First-principles data

Formula & Case & Method & Remark & Nuclear quadrupole coupling constant C_Q of ⁷¹Ga [MHz] \\
\hline
InGaZnO$_{4}$ with an amorphous structure & Ga atom (bonded to 4 O; 3.92 Å from the defect) at an O vacancy holding one H (charge -1; as H on metal; the missing O was bonded to 2 In and 2 Zn; nearest metals In at 2.0 Å, Zn at 2.0 Å, In at 2.5 Å, Zn at 2.8 Å and Ga at 3.6 Å) & LAK on r2SCAN geometries & such values missed their lab check; a learned potential made the glass; it may ionize in a larger cell; metals trap two of the electrons, and in HSE06 such forms are almost never as stable as charge +1 & 10.1 \\